1. CH$_3$C* → CH$_3$* + C* on Mo(110): harmonic transition-state theory on r2SCAN+rVV10//rev-vdW-DF2 (remark: the same calculation in rev-vdW-DF2 missed its lab check on barriers) log10 of the forward rate constant in s⁻¹ (200 °C) -2.9, log10 of the forward rate constant in s⁻¹ (300 °C) -0.2, log10 of the forward rate constant in s⁻¹ (400 °C) 1.7, log10 of the backward rate constant in s⁻¹ (300 °C, per site at unit coverages) -1.5
2. surface reaction CHCHCH(a) → C$_2$H$_2$(a) + CH(a) on Si-terminated MnP-structured RhSi(011) (axes b < a < c): harmonic transition-state theory on rev-vdW-DF2 (remark: this method missed its lab check on barriers) log10 of the forward rate constant in s⁻¹ (200 °C) -8.3, log10 of the forward rate constant in s⁻¹ (300 °C) -4.6, log10 of the forward rate constant in s⁻¹ (400 °C) -2.0, log10 of the backward rate constant in s⁻¹ (300 °C, per site at unit coverages) 5.4
3. decomposition of adsorbed CH$_3$Cl to adsorbed CH$_3$ and adsorbed Cl on silicon-terminated TiSi(210) (indexed with b < c < a): harmonic transition-state theory on optB88-vdW//rev-vdW-DF2 (remark: the same calculation in rev-vdW-DF2 missed its lab check on barriers) log10 of the forward rate constant in s⁻¹ (200 °C) 3.7, log10 of the forward rate constant in s⁻¹ (300 °C) 5.4, log10 of the forward rate constant in s⁻¹ (400 °C) 6.5, log10 of the backward rate constant in s⁻¹ (300 °C, per site at unit coverages) -4.7, log10 of the reaction probability per collision from the gas (300 °C) -3.7
4. decomposition of adsorbed HfI$_2$ to adsorbed HfI and adsorbed I on silicon-terminated HfSi(210) (indexed with b < c < a): harmonic transition-state theory on optB88-vdW//rev-vdW-DF2 (remark: the same calculation in rev-vdW-DF2 missed its lab check on barriers) log10 of the forward rate constant in s⁻¹ (200 °C) 2.7, log10 of the forward rate constant in s⁻¹ (300 °C) 4.4, log10 of the forward rate constant in s⁻¹ (400 °C) 5.6, log10 of the backward rate constant in s⁻¹ (300 °C, per site at unit coverages) 12.8
5. step TaF$_2$* + H* → TaF* + HF* on TaSi$_2$(10-12) with Si termination: harmonic transition-state theory on r2SCAN+rVV10//rev-vdW-DF2 (remark: the same calculation in rev-vdW-DF2 missed its lab check on barriers; the saddle is only one stage's, and another may be higher; DFT didn't follow the whole path) log10 of the forward rate constant in s⁻¹ (200 °C, per site at unit coverages) -3.6, log10 of the forward rate constant in s⁻¹ (300 °C, per site at unit coverages) -0.7, log10 of the forward rate constant in s⁻¹ (400 °C, per site at unit coverages) 1.4, log10 of the backward rate constant in s⁻¹ (300 °C, per site at unit coverages) 10.3
6. the reaction AlCl* + H* → Al* + HCl* on Al-terminated Al3Ta(110): harmonic transition-state theory on r2SCAN+rVV10//rev-vdW-DF2 (remark: the same calculation in rev-vdW-DF2 missed its lab check on barriers; probably too high; only an estimate, as no saddle converged) log10 of the forward rate constant in s⁻¹ (200 °C, per site at unit coverages) 1.9, log10 of the forward rate constant in s⁻¹ (300 °C, per site at unit coverages) 4.2, log10 of the forward rate constant in s⁻¹ (400 °C, per site at unit coverages) 5.8, log10 of the backward rate constant in s⁻¹ (300 °C, per site at unit coverages) 12.6
7. *CH$_3$C(CH)NCHC → *CH$_3$C(CH)N + *CHC on the Si-terminated (111) facet of CoSi$_2$: harmonic transition-state theory on rev-vdW-DF2 (remark: this method missed its lab check on barriers) log10 of the forward rate constant in s⁻¹ (200 °C) -0.5, log10 of the forward rate constant in s⁻¹ (300 °C) 2.1, log10 of the forward rate constant in s⁻¹ (400 °C) 3.9, log10 of the backward rate constant in s⁻¹ (300 °C, per site at unit coverages) 3.3
8. reaction Ti(Cp)* → Ti(cyclo[CCHCHCHCH])* + H* on Si-terminated C54-TiSi2(111): harmonic transition-state theory on RPBE//rev-vdW-DF2 (remark: the barrier may be too low, as DFT didn't follow the whole path) log10 of the forward rate constant in s⁻¹ (200 °C) -8.7, log10 of the forward rate constant in s⁻¹ (300 °C) -5.1, log10 of the forward rate constant in s⁻¹ (400 °C) -2.5, log10 of the backward rate constant in s⁻¹ (300 °C, per site at unit coverages) 1.3
9. Mo(NH)Br* dissociation to MoNBr* and H* on the Mo/N termination of β-Mo$_2$N(001): harmonic transition-state theory on r2SCAN+rVV10//rev-vdW-DF2 (remark: the same calculation in rev-vdW-DF2 missed its lab check on barriers) log10 of the forward rate constant in s⁻¹ (200 °C) 2.9, log10 of the forward rate constant in s⁻¹ (300 °C) 4.7, log10 of the forward rate constant in s⁻¹ (400 °C) 5.9, log10 of the backward rate constant in s⁻¹ (300 °C, per site at unit coverages) 3.4
10. surface dissociation step CH$_3$NHCHCH* + * → CH$_3$NCHCH* + H* on Co/Si-terminated CoSi(100): harmonic transition-state theory on rev-vdW-DF2 (remark: this method missed its lab check on barriers) log10 of the forward rate constant in s⁻¹ (200 °C) 5.8, log10 of the forward rate constant in s⁻¹ (300 °C) 7.0, log10 of the forward rate constant in s⁻¹ (400 °C) 7.8, log10 of the backward rate constant in s⁻¹ (300 °C, per site at unit coverages) 6.4
11. reaction Al(acac)(CH3)* → Al(CH3)* + acac* on Co(0001), acac: acetylacetonate: harmonic transition-state theory on r2SCAN+rVV10//rev-vdW-DF2 (remark: the same calculation in rev-vdW-DF2 missed its lab check on barriers) log10 of the forward rate constant in s⁻¹ (200 °C) 4.0, log10 of the forward rate constant in s⁻¹ (300 °C) 5.6, log10 of the forward rate constant in s⁻¹ (400 °C) 6.8, log10 of the backward rate constant in s⁻¹ (300 °C, per site at unit coverages) 9.4
12. reaction Al(C2H5)(EtCp)* → Al(EtCp)* + C2H5* on Al/Co-terminated CoAl(110): harmonic transition-state theory on rev-vdW-DF2 (remark: this method missed its lab check on barriers; the program warned about an electronic state) log10 of the forward rate constant in s⁻¹ (200 °C) -1.4, log10 of the forward rate constant in s⁻¹ (300 °C) 0.8, log10 of the forward rate constant in s⁻¹ (400 °C) 2.4